Calculated properties

| crystal | symmetry | theory | remark | difference between the lowest direct and fundamental band gaps (E_dir − Eg) in DD-r2SCANH [eV] |
|---|---|---|---|---|
| monoclinic OsIrSiP7 | P21 | DD-r2SCANH with spin-orbit coupling | - | 0.06 |
| rhombohedral LiZnSnSbO6 | R3 | DD-r2SCANH with spin-orbit coupling | - | 0.16 |
| rhombohedral NaScS2 | R-3m | DD-r2SCANH | - | 0.94 |
| rhombohedral BaPbHf2O6 | R3 | DD-r2SCANH with spin-orbit coupling | - | 0.10 |
| tetragonal GaAl4N5 | I-4 | DD-r2SCANH with spin-orbit coupling | - | 0.31 |
| tetragonal Ba3Sc2O6 | I4/mmm | DD-r2SCANH with spin-orbit coupling | - | 0.00 |
| tetragonal CsLi4BaSrLaAl12N16 | I-4 | DD-r2SCANH with spin-orbit coupling | - | 0.09 |
| monoclinic OsSi2P4 | Cm | DD-r2SCANH with spin-orbit coupling | - | 1.07 |
| tetragonal Sr2HfO4 | P42/ncm | DD-r2SCANH with spin-orbit coupling | - | 0.04 |
| β-silver gallium oxide | - | DD-r2SCANH with spin-orbit coupling | - | 0.04 |
| Li2TbYTe4 | P2/m | DD-r2SCANH | 4f levels left out | 0.00 |
| Ba4Sr4Ca4H5F19 | P-42m | DD-r2SCANH with spin-orbit coupling | - | 0.00 |
| Zn2SiO4 | I-42d | DD-r2SCANH with spin-orbit coupling | - | 0.07 |
| orthorhombic PbGaF5 | P212121 | DD-r2SCANH with spin-orbit coupling | - | 0.00 |
| beta-pentalithium aluminate | - | DD-r2SCANH | - | 0.03 |
| rhombohedral MgGe3Se6 | R3 | DD-r2SCANH with spin-orbit coupling | - | 0.35 |
| Mg2P7Br | P-31m | DD-r2SCANH with spin-orbit coupling | - | 0.00 |
| Sr2SnSe3 | C2/c | DD-r2SCANH with spin-orbit coupling | - | 0.00 |
| monoclinic HfGe2MoTe3O2F16 | C2 | DD-r2SCANH with spin-orbit coupling | - | 0.02 |
| cubic Ca2SiSe4 | Fd-3m | DD-r2SCANH with spin-orbit coupling | - | 0.00 |
| NbVO5 | Pnma | DD-r2SCANH with spin-orbit coupling | - | 0.03 |
| TiWO5 | C2/m | DD-r2SCANH with spin-orbit coupling | - | 0.65 |
| monoclinic (SF6)(F2) | C2/m | DD-r2SCANH | - | 0.12 |
| orthorhombic ZnBe3Te4 | Pmn21 | DD-r2SCANH with spin-orbit coupling | - | 0.21 |
| Li5AgO4 | Fddd | DD-r2SCANH with spin-orbit coupling | - | 0.11 |
| orthorhombic zinc oxide | Pmmn | DD-r2SCANH with spin-orbit coupling | - | 0.08 |
| rhombohedral Ga2AlS4 | R-3m | DD-r2SCANH with spin-orbit coupling | - | 0.21 |
| CaHfN2 | R-3m | DD-r2SCANH with spin-orbit coupling | - | 0.79 |
| orthorhombic Ca2ZrO4 | Pbam | DD-r2SCANH with spin-orbit coupling | - | 0.00 |
| monoclinic BiMgZnO2(AsO4) | P21/m | DD-r2SCANH with spin-orbit coupling | - | 0.11 |
| BaHgS2 | Pmc21 | DD-r2SCANH with spin-orbit coupling | - | 0.07 |
| orthorhombic LiMgGaO3 | Cmc21 | DD-r2SCANH with spin-orbit coupling | - | 0.00 |